Computed values

| Compound | Symmetry | Method | Result |
|---|---|---|---|
| Li<sub>3</sub>TlZn<sub>4</sub>F<sub>12</sub> | No. 204 | DFT (r2SCAN) | energy of formation -2.66 eV/atom |
| Cr<sub>6</sub>BC<sub>3</sub> | No. 38 | DFT (r2SCAN) | largest spin moment within a sphere 1.18 μB |